Cu₃MnSb₄V (P6₃/mmc) was studied in PBE, where its a equals 8.460 angstrom and its c-axis lattice parameter equals 5.314 angstrom.
MoN₂Zr (P3̄m1) was studied in PBEsol, where its a equals 2.937 angstrom, its c-axis lattice parameter equals 5.809 angstrom, its volumetric mass density equals 8.236 g/cm³ and its mean distance to the closest neighbouring atom equals 2.206 angstrom.
Within PBE, C₄NbW₃ (Imm2) is found to have an a of 2.948 angstrom, a b of 11.43 angstrom, a c-axis lattice parameter of 5.121 angstrom, a volumetric mass density of 13.32 g/cm³, a mean distance to the closest neighbouring atom of 2.204 angstrom and a shortest C nearest-neighbour distance of 2.185 angstrom.
Within PBE, CoNi₃Si₄ (Pm) (+2% strain applied along the [010] axis) is found to have an a of 5.145 angstrom, a b of 3.320 angstrom, a c-axis lattice parameter of 5.676 angstrom, a volumetric mass density of 5.950 g/cm³, a mean distance to the closest neighbouring atom of 2.278 angstrom and a shortest Co nearest-neighbour distance of 2.263 angstrom.
Within PBEsol, GaInO₆Sc₂ (R3) (+2.4% strain applied along the [112̄0] axis) is found to have an a of 5.269 angstrom, a c-axis lattice parameter of 14.09 angstrom, a volumetric mass density of 5.361 g/cm³, a mean distance to the closest neighbouring atom of 2.021 angstrom, a shortest In nearest-neighbour distance of 2.129 angstrom and a longest In–X distance (X = first-shell neighbor) of 2.287 angstrom.
Ca₂CdGe (Fmmm) was studied in PBE, where its a equals 7.961 angstrom, its b equals 10.17 angstrom, its c-axis lattice parameter equals 10.20 angstrom, its volumetric mass density equals 4.268 g/cm³, its mean distance to the closest neighbouring atom equals 3.183 angstrom and its longest Ge–X distance (X = first-shell neighbor) equals 3.281 angstrom.
Cu₃Ni₂ (C2/m) ((001) biaxial strain, ε = +1%) was studied in PBE, where its a equals 8.046 angstrom, its b equals 3.631 angstrom, its c-axis lattice parameter equals 5.673 angstrom, its volumetric mass density equals 8.811 g/cm³, its mean distance to the closest neighbouring atom equals 2.509 angstrom and its shortest Cu nearest-neighbour distance equals 2.506 angstrom.
Within PBE, B₃Fe₂Ni (Cmcm) is found to have an a of 2.866 angstrom, a b of 7.310 angstrom, a c-axis lattice parameter of 9.093 angstrom, a volumetric mass density of 7.072 g/cm³, a mean distance to the closest neighbouring atom of 1.964 angstrom and a shortest B nearest-neighbour distance of 1.806 angstrom.
Within r²SCAN, Si11C (Pm) (-0.5% biaxial strain in the (001) plane) is found to have an a of 6.422 angstrom, a b of 3.702 angstrom, a c-axis lattice parameter of 9.149 angstrom, a volumetric mass density of 2.450 g/cm³, a mean distance to the closest neighbouring atom of 2.195 angstrom and a shortest Si nearest-neighbour distance of 1.940 angstrom.
MoN₂V (P4/mmm) (at 15 GPa) was studied in PBEsol, where its a equals 2.931 angstrom, its c-axis lattice parameter equals 4.142 angstrom, its volumetric mass density equals 8.165 g/cm³, its mean distance to the closest neighbouring atom equals 2.071 angstrom, its shortest V nearest-neighbour distance equals 2.071 angstrom and its longest V–X distance (X = first-shell neighbor) equals 2.072 angstrom.
Within PBEsol, 2H-zinc(II) selenide ((0001) biaxial strain, ε = +1%) is found to have an a of 4.014 angstrom, a c-axis lattice parameter of 6.490 angstrom, a volumetric mass density of 5.294 g/cm³, a mean distance to the closest neighbouring atom of 2.446 angstrom, a shortest Zn nearest-neighbour distance of 2.446 angstrom and a longest Zn–X distance (X = first-shell neighbor) of 2.451 angstrom. As measured, unstrained ZnSe (wurtzite, P63mc) has a = 4 Å (metastable phase) and a density of 5.26 g/cm³ (300 K).
PrLa3Fe5Sb8 (Amm2) was studied in PBE, where its a equals 6.205 angstrom, its b equals 6.232 angstrom and its c-axis lattice parameter equals 21.21 angstrom.